Computed values

TeSe3O [P1, No. 1] by r²SCAN+rVV10 → E_form -0.23 eV per atom
Tl2Nb3Se6 [R32] by r²SCAN → E_form -0.94 eV per atom
Sc3AsSe2 [P-3m1, No. 164] by r²SCAN → E_form -1.77 eV per atom
In4S [I4/m] by r²SCAN+rVV10 → E_form -0.14 eV per atom
Sr3Zn2Ga3 [Cmcm] by r²SCAN → E_form -0.42 eV per atom
Ho3IrB7 [Cmcm] by r²SCAN → E_form -0.71 eV per atom
Ag2ZnIn2S5 [C2221] by r²SCAN+rVV10 → E_form -0.62 eV per atom
half-Heusler TiNiSb by r²SCAN → E_form -0.55 eV per atom